Within r2SCAN+rVV10, beta-HgCrO$_{4}$ is found to have an atomic volume of 14.6 Å³/atom.

Within r2SCAN+rVV10, Cs$_{3}$(PF$_{6}$)$_{2}$Br (R-3c) is found to have a density ρ of 3.54 g/cm3, a decomposition energy ΔE$_{d}$ (compound minus competing phases) of 23 meV/atom and a cohesive energy of 4.14 eV/atom.